Calculated properties

At the r2SCAN+rVV10 level, KLa7Pt2Rh2Te6 (P-3m1) shows a bulk modulus of 59 GPa. According to r2SCAN meta-GGA, TaReSi4 (P6422) has a bulk modulus of 224 GPa. According to r2SCAN meta-GGA, rubidium barium oxide (Rb2BaO2) (P-3m1) has a bulk modulus of 12 GPa. At the r2SCAN meta-GGA level, molybdenum oxide (MoO3) (I23) shows a bulk modulus of 42 GPa. According to r2SCAN+rVV10, LiBiTe2 (R-3m) has a bulk modulus of 34 GPa. At the r2SCAN meta-GGA level, BiB7O12 (P1) shows a bulk modulus of 31 GPa. At the r2SCAN meta-GGA level, thorium tin oxide (Th2SnO5) (P4/nmm) shows a bulk modulus of 79 GPa. At the r2SCAN+rVV10 level, Rb4TeSe (P21/m) shows a bulk modulus of 15 GPa. At the r2SCAN+rVV10 level, Hg2In4Sn2SeS11 (C2/m) shows a bulk modulus of 57 GPa. According to r2SCAN meta-GGA, eta8-Cu5Sn4 has a bulk modulus of 95 GPa. At the r2SCAN meta-GGA level, AlZr3Si2Se2S (Pmmn) shows a bulk modulus of 116 GPa. According to r2SCAN+rVV10, the Cs-Pt-Zn compound CsPt2Zn2 (I4/mmm) has a bulk modulus of 79 GPa.